Task: estimate the r²SCAN result for indium oxychloride [No. 59].
Answer: DOS effective mass of electrons mde 0.35 m_e, electron effective mass in the lightest direction 0.30 m_e, largest principal value of the conduction-band effective mass tensor 0.44 m_e, vertical energy gap from the conduction band edge to the next band up 2.71 eV, hole density-of-states effective mass 6.17 m_e and smallest principal effective mass of holes 0.76 m_e

Task: estimate the r²SCAN+D4 result for PtI2 [Pnnm].
Answer: DOS effective mass of electrons mde 5.59 m_e, minimum energy separation to the next conduction band for states near the CBM 0.00 eV, electron effective mass in the lightest direction 0.39 m_e, largest principal value of the conduction-band effective mass tensor 4.91 m_e, vertical energy gap from the conduction band edge to the next band up 0.08 eV and hole density-of-states effective mass 3.29 m_e